* La2O2(TeO3) [P-1]: PBE calculated density 5.74 g cm⁻³, energy relative to competing phases -18 meV per atom, E_coh 5.93 eV/atom
* Fe2PtGa [F-43m]: r2SCAN calculated density 11.79 g cm⁻³, energy relative to competing phases 44 meV per atom, E_coh 4.78 eV/atom, D(E_F) 0.46 per eV per atom